Simulation summary

Crystal	Symmetry	System	Functional	Remark	Work function [eV]
LaHfNbN3	P21/m	(100)-oriented surface, slab thickness = 16.7 Å	vdW-DF-C09	-	2.7
MgLaZnIn	F-43m	(110)-oriented surface, slab thickness = 5.1 Å	r²SCAN	-	3.3
V3Rh7	-	(100)-oriented film, roughly 13 Å in thickness, a {110} face of the cubic parent, outermost rhodium substituted with gold	r²SCAN	-	4.4
PtSbSe	P213	(001)-oriented surface, slab thickness = 9.5 Å	GGA-PBEsol	-	4.7
AuSnBi2	Pmmn	(100)-oriented surface, slab thickness = 7.8 Å	r²SCAN	-	4.3
IrPt4Pd3	I4/mmm	(100)-oriented surface, slab thickness = 7.8 Å	HSE06	-	5.5
PdAu8	-	(110)-oriented film, roughly 12 Å in thickness, a {100} face of the cubic parent, outermost gold substituted with copper	HSE06	doubtful	4.1
MgYNiCu	F-43m	(110)-oriented surface, slab thickness = 4.6 Å	LDA	-	2.5
RuAs3	P-1	(001)-oriented surface, slab thickness = 19.3 Å	HLE16	-	5.8
CaIrSn3	I4mm	(100)-oriented surface, slab thickness = 4.7 Å	MVS	-	4.2
Ca2CuO3	Immm	(100)-oriented surface, slab thickness = 6.5 Å	HSE06	-	2.8
Mg3Y3Pt2Al	P-62m	(10-10)-oriented surface, slab thickness = 6.4 Å	HISS+SOC	-	3.0